First-principles data

formula & symmetry & theory & result & lab value \\
\hline
LaNb2VO6 & Amm2 & r2SCAN & density 6.02 g/cm³; energy above competing phases 24 meV/atom; cohesive energy 6.81 eV/atom & - \\
Zr3Co3Ga2Si & Amm2, No. 38 & PBE & density 7.43 g/cm³; energy above competing phases 31 meV/atom; cohesive energy 5.46 eV/atom; states at Fermi level 0.66 per eV per atom & - \\
CuP2 & P21/c & r2SCAN & density 4.36 g/cm³; energy above competing phases -22 meV/atom; cohesive energy 3.73 eV/atom & density = 4.2 g/cm³ (CuP2 type, 298 K) \\
CaEuAs & R3m, No. 160 & r2SCAN & density 4.10 g/cm³; energy above competing phases 123 meV/atom; cohesive energy 3.42 eV/atom; states at Fermi level 0.45 per eV per atom & - \\